Σ = 5 (210) symmetric tilt boundary about [001] in fcc copper decorated with substitutional nickel, one Ni per 0.14 nm² of grain boundary, 0 K tensile test along the boundary normal without Poisson contraction, 30-site bicrystal, smallest width 3.6 Å, boundary separation 12 Å, strain referenced to the pristine bicrystal length, tensile positive
functional: PBEsol
remark: the boundary hardly binds this guest, so it's unlikely to reach this coverage
normal component of stress at 0% extension: 1.4 GPa
normal component of stress at 3% extension: 6.8 GPa
normal component of stress at 6% extension: 11.2 GPa
normal component of stress at 9% extension: 14.5 GPa
normal component of stress at 12% extension: 17.0 GPa
normal component of stress at 15% extension: 18.9 GPa

Sn substituting for Au at the Σ9 (221)[1-10] symmetric tilt grain boundary in fcc Au, one Sn per 0.51 nm² of grain boundary, 0 K tensile test along the boundary normal without Poisson contraction, 76-site bicrystal, smallest width 5.8 Å, boundary separation 13 Å, strain referenced to the pristine bicrystal length, tensile positive
functional: r2SCAN
normal component of stress at 18% extension: 6.6 GPa

Sigma 3 (112)[1-10] symmetric tilt grain boundary in NiAl of CsCl type, loaded normal to the GB at 0 K, lateral dimensions fixed, 44-site bicrystal, minimum width 4.0 Å, GB spacing 13 Å, 450 eV cutoff, strain relative to the clean bicrystal length, tension positive
functional: PBEsol
normal component of stress at 0% extension: -0.3 GPa
normal component of stress at 3% extension: 7.3 GPa
normal component of stress at 6% extension: 13.4 GPa
normal component of stress at 9% extension: 18.3 GPa
normal component of stress at 12% extension: 21.8 GPa
normal component of stress at 13.5% extension: 23.0 GPa